DFT results

1. monoclinic hafnium oxide, Ba replacing Hf, charge -1, spin 1/2, about C1 symmetry, nucleus: Hf with 7 O at 2.02 to 2.32 Å, 2.12 Å from the atom with the most spin: DD-PBE0 on HSE06 geometries (remark: this charge is never the stable one; the isotropic part lacks core polarization) isotropic hyperfine coupling constant of ¹⁷⁷Hf -5.32 MHz, axial part (A∥ − A_iso)/2 of the ¹⁷⁷Hf hyperfine tensor 1.58 MHz